Simulation summary

## C4H8ClN in P21/c, no. 14
r²SCAN + spin-orbit coupling results
SOC-induced valence-band spin splitting: 0.00 meV
VB spin-splitting coefficient α: 0.00 eV Å
SOC-induced conduction-band spin splitting: 0.00 meV
linear spin-splitting coefficient of the conduction band: 0.00 eV Å

## NdMnSbO in P4/nmm, no. 129
r2SCAN results
separation of the two highest valence bands in the VBM spin channel: 0.00 eV